SrYFeO4 (space group No. 51) / r²SCAN linear response, Monte Carlo / Néel temperature by linear response 568 K